Computed values

| Compound | System | Method | Remark | Result |
|---|---|---|---|---|
| perovskite-type CaTiO3 | (001) film clamped to the lattice of SrVO3, space group P21/m, pseudocubic axes a ≤ b, single domain at 0 K and fixed strain | PBEsol | the same calculation in r2SCAN+rVV10 missed its lab check; a very soft mode makes the permittivity uncertain normal to the film; functionals disagree over twofold along one direction; its symmetry isn't settled; r2SCAN+rVV10 overestimates undoped CaTiO3's permittivity | lower bound on the mean static permittivity 1700; out-of-plane static dielectric constant 1100; total (electronic + ionic) dielectric constant along a 4460; lower bound on the static permittivity along b 3000; static ε_r along c 1070 |
| (001)-oriented rock-salt SrO/BaO superlattice | 1 and 1 cation planes in turn, stress-free, space group P4/mmm, pseudocubic axes a ≤ b, single domain at 0 K and fixed strain | r2SCAN+rVV10 with PBEsol's Born charges and ε∞ | not checked against measurements; a very soft mode makes the permittivity uncertain normal to the layers; functionals disagree over twofold along one direction; functionals disagree on whether it's polar; its symmetry isn't settled | lower bound on the mean static permittivity 140; lower bound on the static permittivity normal to the layers 320; total (electronic + ionic) dielectric constant along a 52.8; static permittivity in the b direction 52.8; lower bound on the static permittivity along c 320 |